Task: estimate the r2SCAN result for CaZn (Cmcm).
Answer: phonon energy at 50% accumulation of the 77 K electrical resistivity 10 meV

Q: What does r2SCAN give for TiW (Amm2)?
A: The phonon energy at 50% accumulation of the 77 K electrical resistivity is 16 meV.

Q: What does r2SCAN give for SnGaSr (No. 194)?
A: The phonon energy at 50% accumulation of the 77 K electrical resistivity is 6.3 meV.

Task: estimate the r2SCAN result for SnAgTm (No. 186).
Answer: phonon energy at 50% accumulation of the 77 K electrical resistivity 10 meV

Task: estimate the r2SCAN result for Sc$_{2}$Y$_{2}$O (No. 123).
Answer: phonon energy at 50% accumulation of the 77 K electrical resistivity 12 meV

Task: estimate the r2SCAN result for Ga$_{2}$Mg$_{5}$ (No. 72).
Answer: phonon energy at 50% accumulation of the 77 K electrical resistivity 12 meV

Task: estimate the PBEsol + spin-orbit coupling result for Zn$_{2}$AuBaGe (No. 107).
Answer: phonon energy at 50% accumulation of the 77 K electrical resistivity 8.6 meV

Q: What does r2SCAN give for MoW (No. 65)?
A: The phonon energy at 50% accumulation of the 77 K electrical resistivity is 20 meV.

Task: estimate the r2SCAN result for Al$_{2}$BaSi$_{2}$ (No. 63).
Answer: phonon energy at 50% accumulation of the 77 K electrical resistivity 9.7 meV

Task: estimate the r2SCAN result for Dy4NiGa12 (Im-3m).
Answer: phonon energy at 50% accumulation of the 77 K electrical resistivity 12 meV

Q: What does r2SCAN give for L12 LaTl3 (Pm-3m)?
A: The phonon energy at 50% accumulation of the 77 K electrical resistivity is 6.6 meV.

Q: What does r2SCAN give for L11 CuPt?
A: The phonon energy at 50% accumulation of the 77 K electrical resistivity is 14 meV.